Calculations on a (001)-oriented surface of B1 lead telluride (9.7 Å thick layer) with LAK yield an ionization potential (IP) of 4.50 eV. As measured, PbTe (Fm-3m) has an ionisation energy of 5 eV (photoemission threshold).
With r²SCAN, we obtain for a (010)-oriented surface of CNY (space group #12) (7.4 Å thick layer) an ionization potential (IP) of 2.93 eV.
With HSE06, we obtain for a thin (001)-oriented layer of barium chloride (BaCl₂) (t ≈ 9 Å, outermost Cl atoms replaced with F) an ionization potential (IP) of 6.99 eV.
With HSE06, we obtain for a (001)-oriented surface of rock-salt rubidium fluoride (space group #225) (17.2 Å thick layer) an ionization potential (IP) of 7.07 eV.
Calculations on the (0001) surface of GaP (space group R-3m) (6.3 Å film) with LDA yield an ionization potential (IP) of 4.82 eV. Experiment gives GaP (F-43m) an ionisation energy of 6 eV (approximate).
Calculations on a sheet of SnPtSSe3 (space group Pm) (1 layer) with PBE+D3(BJ) (remark: doubtful) yield an ionization potential (IP) of 5.31 eV.
With r²SCAN, we obtain for a (001)-oriented surface of scheelite-type silver perrhenate (11.3 Å thick layer) an ionization potential (IP) of 7.32 eV.
With PBE+D3(BJ), we obtain for a sheet of Sb2SeTe2 (space group R3m) (1 layer) (remark: doubtful) an ionization potential (IP) of 5.41 eV.